Calculated properties

## low-density a-InGaZnO4 model with ρ = 4.75 g·cm⁻³, In atom (bonded to 5 O; 3.58 Å from the defect) at an O vacancy (charge +2; the missing O was bonded to 1 In, 1 Ga and 1 Zn; nearest metals Zn at 2.3 Å, In at 3.3 Å, Ga at 3.3 Å and In at 3.6 Å)
r²SCAN results
remark: such values missed their lab check, which had only other elements; a learned potential made the glass
QCC C_Q for In-115: 127 MHz
η (EFG): 0.70